Computed values

FeRh5In4 in P4/mmm by r2SCAN → mean Bader basin volume (Fe) 10.6 Å³, mean Bader basin volume (Rh) 17.7 Å³, mean Bader basin volume (In) 14.9 Å³
ZnCuPtMg3Y3 in P-6 by r2SCAN → energy of formation -0.52 eV/atom
GaIrV4C2 in P-6m2 by r2SCAN → nearest neighbours (V–C) 2.00 Å, nearest neighbours (V–Ir) 2.68 Å, nearest neighbours (V–Ga) 2.69 Å
LiRbSi2O5 in P21 by r2SCAN → mean electron mass 0.49 m_e
AgCu2MgO2(SeO4)2 in P1 by r2SCAN → electron density of states mass 3.4 m_e, effective density of conduction states at 300 K 1.6e+20 per cm³, distance to the next conduction band of its spin 0.13 eV, hole mass 4.5 m_e, hole density of states mass 7.5 m_e, effective density of valence states at 300 K 5.1e+20 per cm³
Zr2Gd2O5Se2 in I4/mmm by r2SCAN → net moment 0.00 μB/atom
Hf3VRu2 in P4/mmm by r2SCAN → volume 17.4 Å³/atom
Al9Zn2Ca3 in Immm by r2SCAN → colour CIELAB (L*) 84, colour CIELAB (a*) 1, colour CIELAB (b*) -3, colour CIELAB (C*) 3